Computed values

LAK on r²SCAN geometries predicts that an O atom (bonded to 3 In; 2.78 Å from the defect) at an O vacancy holding one H (charge -1; as H on metal; the missing O was bonded to 3 In and 1 Ga; nearest metals Ga at 1.9 Å, In at 2.6 Å, In at 2.7 Å, In at 3.1 Å and Ga at 3.2 Å) in low-density amorphous InGaZnO4 (5.53 g/cm³) (remark: such values missed their lab check; a learned potential made the glass; metals trap two of the electrons, and in HSE06 such forms are almost never as stable as charge +1; includes a lasting rearrangement of the glass) has a C_Q (e²qQ/h) of ¹⁷O of 4.21 MHz.